Calculated properties

| compound | space group | case | theory | remark | result |
|---|---|---|---|---|---|
| ordered In$_{0.5}$Ga$_{0.5}$Se$_{0.5}$Te$_{0.5}$ | P3m1 | atomically thin sheet, 3-layer stack | HSE06+D3 | - | cleaving energy 0.19 J m⁻² |
| β-HgS | F-43m | Pb substituting for Hg, site fraction 1/16 | r2SCAN+rVV10 | - | energy of substitution -0.23 eV |
| Zr$_2$Pt$_2$Ga | C2/c | (010) facet, 5.6 Å thick film | GGA-PBEsol | - | average DOS within approximately ±0.2 eV of the Fermi level 0.836 states/eV per atom |
| Rh2InSn | I4/mmm | - | WC | - | softest optical mode frequency at q = 0 (negative if unstable) 83.68 cm⁻¹ |
| ScRh4Ga3 | R-3m | neutral Sc-on-Rh antisite (14-fold site), 32-atom cell, from the pure elements | GGA-PBEsol | - | energy of formation 0.88 eV |
| Sc$_4$AsS$_2$ | P2$_1$/m | Si substituting for As, site fraction 1/4 | r2SCAN+D3(BJ) | - | energy of substitution 1.29 eV |
| GaAl$_3$N$_3$Sb | P3m1 | atomically thin sheet, 2-layer stack | rVV10 | doubtful | average DOS within approximately ±0.2 eV of the Fermi level 0.203 states/eV per atom |
| ZrNb$_2$P | Cmcm | - | r2SCAN+SOC | - | average DOS within approximately ±0.4 eV of the Fermi level 0.475 states/eV per atom |